r2SCAN predicts that Sr3Ni4Zn4 [Immm] has an incompressibility of 64 GPa.

r2SCAN gives Ta₂ReB₂ [P4/mbm, No. 127] a shear modulus of 219 GPa and a Young modulus of 534 GPa.

perturbation theory (r2SCAN) gives Sc3GaO6 [R-3] an optical dielectric constant (AMSET input) of 4.2.

Boltzmann equation in the hybrid HSE06 gives NaInNb(PO4)3 [R3c] a phonon ⟨Γ/ω⟩ at 300 K (HSE06, BTE) of 20.82 %.

HSEsol, of the electrons alone, at long wavelengths predicts that MgHgS₂ [I4̄2d, No. 122] has a birefringence magnitude of 0.023 and a refr. index of 2.299.

r2SCAN gives Cu3Au-type TiIr₃ a ΔHf of -0.8 eV atom⁻¹.

r2SCAN predicts that Hf3Al4C6 [R-3m] has an incompressibility of 205 GPa.

r2SCAN+rVV10 predicts that BaDyCuTe₃ [Cmcm, No. 63] has a ΔHf of -1.5 eV atom⁻¹.